Calculated properties

a-Si2N2O (1.7 NH2 nm⁻², 3.4 OH nm⁻², 3.4 NH nm⁻²), etch step (*NH)2(*O)Si(OH) + HCl(g) → (*NH)2SiCl(OH) + *OH (HCl breaking the Si-O back bond), at the Si that starts bonded to O at 1.62, O at 1.66, N at 1.70 and N at 1.73 Å, whose 1.66 Å bond breaks, 1.18 nm² cell / r²SCAN+rVV10 (remark: its edge-sharing tetrahedra may be unusually reactive; one patch of a glass that a learned potential made; one site of one small amorphous model; the surface is metastable, as it has a lower form) / calculated post-reaction thin-slab bandgap (products adsorbed, surface states included) 4.45 eV
amorphous Ta2O5 with 4.7 OH per nm², Cl atom (no bond to the surface; accepting 3 H bonds from O) of reacted SiCl4 (split into Cl3Si (on O) and Cl (with no bond to the surface)), coverage 0.79 per nm² / HSE06 ΔSCF on r²SCAN+rVV10 geometries (remark: not checked against measurements; one small patch, and a learned potential made the glass; the surface is metastable, as it has a lower form; other products may be lower) / Cl 2p3/2 binding energy minus that of Cl bonded to Si in gaseous SiCl4 -5.22 eV
zircon-type hafnium(IV) silicate, platinum atom occupying a hafnium lattice site (Pt_Hf) / r²SCAN (remark: the spin is unsure) / no. of unpaired electrons for defect charge +1 1 / no. of unpaired electrons for defect charge 0 0.0 / no. of unpaired electrons for defect charge -1 1 / no. of unpaired electrons for defect charge -2 0.0 / no. of unpaired electrons for defect charge -4 0.0 / m_loc(Pt), q = -1, PAW-sphere projection 0.66 μ_B
MgZnO2 in Pmc21, Ir on Zn's site, an ordered alloy / HSE06 (remark: a further charge may be stable) / q_max (stable charge states) 3 e
the gas-phase dissociation Nb(tBu)F4 → Nb(tBu)F3 + F / r²SCAN-D4//ωB97X-D3(BJ) (remark: not checked against measurements) / BDE(0 K) 5.54 eV
one carbon atom introduced into the amorphous Ta50Si20N30 structure, in one cell, at the most stable site, with nearby atoms Ta 2.06, Ta 2.09, Ta 2.23, Ta 2.31, Ta 2.36, Ta 2.44 Å away, without zero-point energy / RPBE on rescaled r²SCAN geometries (remark: not checked against measurements; a most stable site has a host atom moved to another place, and a lower one may have been missed; a learned potential made the glass) / solution energy at the most stable site per atom, relative to diamond -0.27 eV
PdSi in Pnma, free-standing 0.57 nm diameter [010] nanowire, 6 atoms per repeat, as Pd3Si3, 300 K, current along the wire / PBEsol on rescaled r²SCAN geometries (remark: not checked against measurements; gapped, so only thermal carriers conduct and the value is very unsure) / ballistic conductance Gb 1.34 G₀ / Sharvin conductance per unit area 0.409 ×10¹⁵ S/m² / ballistic conductance per area normalized to the bulk value 0.820 / (σ/τ)/(σ/τ)_bulk at equal constant τ 0.378
Ga dangling bond with three N back-bonds plus an added O atom near the interface between Al2SiO5 and GaN(0001), 0.8 Å into the GaN from interface 1, the Ga face, (0001), of GaN against Al2SiO5 / HSE06 (remark: one site in one model; the passivant also bonds to other atoms) / net spin moment of the cell at charge -1 0.00 μ_B / nearest-neighbour distance of the O atom (O–Al), q = -1 1.845 Å / intrinsic atomic orbital charge, O atom, q = -1 -0.85 e
(110)-oriented α-PdCl2, reaction Pd(OH)* + Cl* + H2O(g) → Pd(OH)2* + HCl(g) at a top Pd atom (originally bonded to 4 Cl), 1.55 nm² cell / rev-vdW-DF2//r²SCAN+rVV10 (remark: not checked against measurements) / reaction energy of the ligand uptake step 0.74 eV
C at the (210)[001] Σ5 STGB of bcc W, interstitial, 1.11 solute atoms per nm² / LAK + Landauer transport (remark: the same calculation in r2SCAN missed its lab check on pure metals' clean boundaries; may not be converged) / increase in resistance-area product over the clean boundary 0.18 fΩ m² / specific resistance (resistance × area) 1.77 fΩ m² / 1 − T̄ (T̄ = mean electron transmission probability) 57.0 % / areal Landauer conductance 0.3214 ×10¹⁵ S/m²
Al3V in I4/mmm, antisite disorder, D022 structure, long-range order parameter 0.00, where 1 is ordered and 0 random, begun with parallel moments / r²SCAN on PBEsol geometries (remark: a cell changed shape, which a film might not allow; this functional tends to overestimate metals' moments) / electronic density of states at the Fermi energy, N(EF) 0.52 states/(eV atom) / energy per atom relative to the perfect crystal 0.214 eV/atom
amorphous Ga-Zn oxide (Ga:Zn = 1:5), Zn atom (bonded to 3 O and 1 H; to 4 O without the defect; 1.70 Å from the defect) at interstitial H (charge -1; as H on metal; nearest metals Zn at 1.6 Å, Zn at 1.7 Å, Zn at 2.4 Å, Zn at 2.4 Å and Zn at 3.0 Å) / LAK on r²SCAN geometries (remark: such values missed their lab check; a learned potential made the glass; usually not the lowest form at this charge) / ⁶⁷Zn quadrupole coupling C_Q (eQV_zz/h) 13.6 MHz
hydroxylated monoclinic ZrO2(-111), with 4.5 bridging OH per nm², surface O atom (bonded to 2 Zr, and to Zr of the adsorbate; 0.3 Å below the adsorbate-free surface's top heavy atom) beside the adsorbed product of the step O-H* + ZrBr4 → O-ZrBr3* + HBr, coverage 0.75 per nm² / r²SCAN+rVV10 (remark: the product may have lower forms) / minimum O–Zr bond length 2.15 Å / longest O–Zr bond length 2.26 Å / d(O–Zr_ads) 2.00 Å
β-Si3N4(0001) with 6.0 F and 6.0 NH per nm², Al atom (bonded to O and 2 C, and to F of the surface) of intact adsorbed AlMe2(OiPr), coverage 0.67 per nm² / HSE06 ΔSCF on r²SCAN+rVV10 geometries (remark: its lab check passed, but had no case like this; its calibration, in a metal, may not carry over; at best metastable, as a reacted form is lower) / Al 2p3/2 BE (vs. E_vac of the adsorbate-free surface, one-point calibration to experiment) 78.44 eV
gas-phase ligand-exchange reaction RhCl(CO)2 + GeH4 → RhH(CO)2 + GeH3Cl / ωB97X-D3(BJ) / entropy of the singlet transition state for step 1 of 2 relative to the separated reactants at 298 K and 1 bar -153.9 J/(mol K) / ΔZPE‡ relative to separated reactants (singlet path, step 1 of 2) 6.2 kJ/mol
surface step MoF5* + H* → MoF4* + HF* on an Mo(110) slab carrying 10.7 preadsorbed H atoms per nm², 1.12 nm² cell / rev-vdW-DF2 (remark: this method missed its lab check on clean surfaces' barriers; an adsorbed state may be short-lived; only an estimate, as no saddle converged) / activation barrier from reactants adsorbed at infinite separation 1.72 eV
magnesium zinc selenide MgZnSe2 in P-4m2, bismuth atom occupying a selenium lattice site (Bi_Se), an ordered alloy / r²SCAN+rVV10 with HSE06 band edges (remark: such peaks were too low in GaN; this method missed its lab check on levels) / PL peak position for radiative hole capture by the -1 charge state 1.39 eV
Gd/F co-doped HfO2 (antipolar o-phase, Pbca, 6.25% Gd on cation sites, 3.12% F on anion sites), stress-free, one quasi-random Hf30Gd2O62F2 cell / r²SCAN+rVV10 (remark: not checked against measurements; 4f levels left out) / calculated band gap (counting any defect levels) 4.8 eV
In-Zn-O in the amorphous phase (In:Zn at. ratio 1:1), In atom (with a share of the trapped electrons; neighbours O at 2.08, 2.12, 2.47 and 2.56 Å; nearest metal Zn at 2.54 Å; 1.86 Å from the defect) at an O vacancy holding one H (charge -1; as H on metal; the missing O was bonded to 1 In and 2 Zn; nearest metals Zn at 1.7 Å, In at 1.9 Å, Zn at 2.0 Å, Zn at 3.1 Å and Zn at 3.4 Å) / r²SCAN (remark: a learned potential made the glass; it may ionize in a larger cell; metals trap two of the electrons, and in HSE06 such forms are almost never as stable as charge +1) / increase in s-electron count within the atomic sphere relative to the same atom without the defect 0.17
CH3C(a) → CH2C(a) + H(a) on HfN(100)-Hf/N / optB88-vdW//rev-vdW-DF2 (remark: not checked against measurements) / energy of reaction with all species adsorbed separately -0.29 eV
MoOI4(ads) → MoOI3(ads) + I(ads) on Si-terminated Mo5Si3(110) / harmonic transition-state theory on rev-vdW-DF2 (remark: this method missed its lab check on barriers) / log₁₀ of the forward rate constant kf (s⁻¹) at 200 °C 11.9 / log₁₀ of the forward rate constant kf (s⁻¹) at 300 °C 12.0 / log₁₀ of the forward rate constant kf (s⁻¹) at 400 °C 12.1 / base-10 logarithm of the per-site reverse rate constant in s⁻¹ at 300 °C and unit coverages 0.7 / log₁₀ of the surface reaction probability per collision from the gas phase at 300 °C 0.0
crystalline BAs (F-43m) containing 3.12 Se_As impurities per hundred As sites (1.1×10²¹ cm⁻³), periodic array of neutral dopants, at the undoped r2SCAN lattice, no spin-orbit coupling / r²SCAN (remark: not checked against measurements) / number of conduction electrons per impurity atom 1
nitrided SiO2 on Si(001), O atom (bonded to 2 Si at 1.59 to 1.71 Å with an angle of 144°; 3.0 Å from the defect's centre; 1.6 Å into the amorphous SiO2 from the interface) at a regular Si-Si bond with added N (charge -1; 1.0 Å into the Si from the interface) in a stack / r²SCAN ΔSCF on HSE06 geometries (remark: atoms' shifts narrowly missed their lab check; one small model of the interface) / ΔBE(O 1s) vs. the interior mean of defect-free amorphous SiO2 -1.82 eV
superlattice of alternating (110) layers of perovskite BaTiO3 and BaZrO3, 3 and 1 cation planes in turn, stress-free, space group Pmm2, pseudocubic axes a ≤ b, single domain at 0 K and fixed strain / r²SCAN+rVV10 with PBEsol's Born charges and ε∞ (remark: this method missed its lab check; the cell is polar, so this may be a frozen ferroelectric's response) / ⟨εs⟩ 130 / out-of-plane static relative permittivity 145 / static εr (E ∥ a) 184 / static permittivity in the b direction 184 / static relative permittivity along the c axis 22.9
non-polar orthorhombic (Pbcn) HfO2 with La on 12.5% of the cation sites and compensating vacancies on 3.12% of the O sites, with the dopants clustered on neighbouring sites, stress-free, Hf28La4O62 cell / GGA-PBEsol (remark: not checked against measurements; the polar phase is strongly distorted) / energy referenced to the polar Pca21 structure 71.1 meV per formula unit
HfO2-on-SiO2 dielectric stack on the (001) surface of silicon, O atom (bonded to 3 Hf at 1.96 to 2.07 Å; 1.5 Å from the defect's centre; 2.2 Å into the amorphous HfO2 from the SiO2/HfO2 interface nearest the channel's upper face) at an O vacancy (charge +2; 1.6 Å into the amorphous HfO2 from the SiO2/HfO2 interface nearest the channel's upper face) in a stack / r²SCAN ΔSCF on HSE06 geometries (remark: atoms' shifts narrowly missed their lab check; one small model of the interface; includes a wider rearrangement of the stack; atoms move off their sites; the defect has rebonded away from its first site; a final state kept from drawing electrons into an empty level; without the defect, a final state kept from drawing electrons into an empty level; not converged with the cell's size) / O 1s CLS vs. the same atom with the defect absent 0.37 eV
Ga-Zn-O in the amorphous phase (Ga:Zn at. ratio 5:1), Ga atom (with a share of the trapped electrons; neighbours O at 1.92, 1.92, 2.11 and 2.27 Å; nearest metal Ga at 2.43 Å; 1.69 Å from the defect) at an O vacancy holding one H (charge -1; as H on metal; the missing O was bonded to 3 Ga and 1 Zn; nearest metals Ga at 1.6 Å, Ga at 1.7 Å, Ga at 2.3 Å, Zn at 2.6 Å and Ga at 3.4 Å) / HSE06 ΔSCF on r²SCAN geometries (remark: not checked against measurements; a learned potential made the glass; metals trap two of the electrons; without the cell's charged background, about 0.2 eV higher per unit of positive charge) / ΔBE(Ga 2p) relative to the Ga mean in the defect-free film -0.70 eV
a 2-atom Bi cluster on hydroxylated monoclinic HfO2(-111), with 2.3 terminal OH and 2.3 bridging OH per nm², unreacted with the surface / r²SCAN+rVV10 (remark: this method missed its lab check) / heaped or upright minus flat-lying energy difference 0.55 eV
A-lanthanum sesquioxide, aluminum–vacancy defect pair (Al_La–V_La), charge -3, C1 but nearly Cs symmetry, local vibrational mode: the highest of 4 / HSE06 at r²SCAN's lattice (remark: its lab check passed, but had no case like this) / ν_harm 695 cm-1
In-Ga-O in the amorphous phase (In:Ga at. ratio 1:5), O atom (bonded to 1 In and 2 Ga; 2.16 Å from the defect) at interstitial H (charge +1; as a hydroxyl; nearest metals Ga at 2.3 Å, In at 2.6 Å, Ga at 2.7 Å, In at 2.9 Å and In at 2.9 Å) / LAK on r²SCAN geometries (remark: such values missed their lab check; a learned potential made the glass) / C_Q(¹⁷O) 4.11 MHz
c-boron nitride, chromium atom occupying a boron lattice site (Cr_B), charge -2, spin 5/2, about Td symmetry / DD-PBE0 on HSE06 geometries / total spin population on the B atoms 0.70 electrons / total spin population on the Cr atoms 3.65 electrons / total spin population on the N atoms 0.65 electrons
zincblende aluminum monophosphide, hydrogen interstitial (H_i), charge -1, no free-carrier scattering, 1e20 defects/cm³ / PBEsol (partly with r²SCAN force constants) + T-matrix and Boltzmann transport (remark: the same calculation in r2SCAN missed its lab check on dopants that give free carriers; the defect's scattering is probably a little low; rough, as an atom is too loosely held to be harmonic) / lattice thermal conductivity at 300 K with defect scattering from force-constant changes only (defect mass neglected) 37.9 W/(m·K)